Computed values

* Cu₃MnSr₂As₄ (P-4m2): DFT (r2SCAN) (remark: not the ground state) cell length a 4.351 Å, cell length c 10.20 Å
* Ti₂ZrHf₃Ge₃ (Amm2): SG4 (remark: doubtful: it includes the strain energy of another functional's geometry) mixing enthalpy with respect to P-62m HfTiGe and P-62m HfZrGe 12.16 meV/atom
* AgAuScY (F-43m), Sc_Au⁰, 32-atom supercell: r²SCAN+D3(BJ)-ATM DOS within ~0.4 eV of EF 0.839 states/eV per atom
* Co5GaAl4 (P4/mmm), (110) surface, 4.0 Å film: hybrid DFT (HSE06) (remark: doubtful: it includes the strain energy of another functional's geometry) E_surf 1.39 J/m²
* Sn₆Ge₃Si₅ (Cm), Al_Sn (site 3 of 6), substitution level 1/18: DFT (r2SCAN) cell length a 7.272 Å, lattice parameter b 4.198 Å, cell length c 24.42 Å, ⟨d⟩ from the doped site to its 4 NNs 2.621 Å, per-atom volume change ΔV/V0 -1.102 %
* HgAl₅Nb₆Hf₃ (Amm2), middle one of the dopant pairs: hybrid DFT (HSE06) (remark: doubtful: it includes the strain energy of another functional's geometry) pair interaction energy (negative = attractive) -0.266 eV
* D03 GaFe₃ (Fm-3m), Sc_Ga, dopant: Sc, 25%: DFT (r2SCAN) cell length a 5.861 Å, ⟨d⟩ from the doped site to its 8 NNs 2.580 Å, per-atom volume change ΔV/V0 3.431 %
* In₄AgMg₅ (P4/mmm), (110) surface plane, t_film = 6.9 Å: DFT (PBEsol) DOS within ~0.2 eV of EF 0.564 states/eV per atom
* SrMg4Pd2 (P42/mnm), neutral Mg-on-Pd antisite, 28-atom cell, from the pure elements: r²SCAN+SOC (remark: doubtful: it includes the strain energy of another functional's geometry) E_f 1.94 eV
* Pd₉CoFe₂ (P4/mmm), Ni_Co, substitution level 1/4: DFT (r2SCAN) (remark: doubtful: the run may have ended in a false, metastable or unconverged electronic or spin state) cell length a 3.861 Å, cell length c 11.53 Å, ⟨d⟩ from the doped site to its 12 NNs 2.732 Å
* tin sesquiselenide (Sn₂Se₃) (Pnma), (010) surface plane, t_film = 4.0 Å: HSE03 computed band gap Eg 2.58 eV
* ScNbN2 (P63/mmc), (11-20) surface, 6.1 Å film: mBEEF (remark: doubtful: it includes the strain energy of another functional's geometry) E_surf 2.79 J/m²
* SrFrF₃ (Pm-3m), V_Fr⁰, 35 atoms per supercell, pure elements as reference: DFT (PBEsol) E_f 5.96 eV
* Al₂RhIrFe₂Hf₂ (P-4m2): HSE12 volume 14.4 Å^3/atom
* Cr₅Mo₄ (I4/mmm), (110) surface plane, t_film = 18.9 Å: hybrid DFT (HSE06) work function 4.84 eV
* Ti₅Te₄ (I4/m), Ga_Ti (12-fold site), substitution level 1/15: DFT (r2SCAN) cell length a 10.26 Å, cell length c 3.704 Å, ⟨d⟩ from the doped site to its 12 NNs 2.944 Å, per-atom volume change ΔV/V0 -0.192 %
* Nb₂HfC₃ (P-3m1), (10-10) surface plane, t_film = 5.5 Å: MACE-MPA-0 (machine-learned potential) E_surf 3.15 J/m²
* AlRu₂Ce₂, slab model of the (010) surface, slab thickness of about 10 Å: DFT (PBEsol) cell length a 5.829 Å, lattice parameter b 6.780 Å, average nearest-neighbor distance 2.545 Å, z_max − z_min of the atomic positions 8.332 Å
* CaMg2S3 (Immm), (010) surface, 13.5 Å film: SCAN+rVV10 computed band gap Eg 3.70 eV
* Nb₆Ta₂Ti (C2/m), (001) surface plane, t_film = 5.0 Å: hybrid DFT (HSE06) (remark: doubtful: it includes the strain energy of another functional's geometry) E_surf 2.69 J/m²
* BaAuZnGa2 (I-4m2), (100) surface, 6.9 Å film: DFT (r2SCAN) work function 3.29 eV
* Ga₄CaO₇ (C2/c), Ru_Ga (site 2 of 2), substitution level 1/16: hybrid DFT (HSE06) (remark: doubtful: differences from other cells or methods may come from unequal k-meshes, smearings or other settings) highest spin magnetic moment among all atomic sites 0.621 Bohr magnetons
* Sn₂GaY₆ (P-62m): optB88-vdW (remark: doubtful: it includes the strain energy of another functional's geometry) E_f -0.57 eV per atom
* AgNbHf₂ (P4/mmm), (110) surface plane, t_film = 9.5 Å: r²SCAN+D3(BJ)+SOC (remark: doubtful: it includes the strain energy of another functional's geometry) E_surf 2.24 J/m²
* lanthanum platinum borocarbide (LaPt₂B₂C) (I4/mmm): DFT (r2SCAN) volume 13.5 Å^3/atom
* OsRuSe₄ (P2/m), V_Ru⁰, 24 atoms per supercell, pure elements as reference: WC (remark: doubtful: it includes the strain energy of another functional's geometry) E_f 2.10 eV
* V₅Si (Cmmm), (010) surface plane, t_film = 12.2 Å: MGGAC DOS within ~0.2 eV of EF 0.955 states/eV per atom
* GaCdSbSe (R3m), (11-20) surface plane, t_film = 19.4 Å: r²SCAN+SOC (remark: doubtful: it includes the strain energy of another functional's geometry) E_surf 0.43 J/m²
* Ge₃Si₂ (Imm2): PET-OMat-S (machine-learned potential) volume 22.3 Å^3/atom
* GaAlLi₂Te₄ (Pc): DFT (PBEsol) E_f -0.62 eV per atom
* HfZrTi6N8 (Fmmm): DFT (PBEsol) E_f -1.92 eV per atom
* Al₂Cu₂Co₃ (R3m), (11-20) surface plane, t_film = 3.9 Å: DFT (r2SCAN) work function 4.22 eV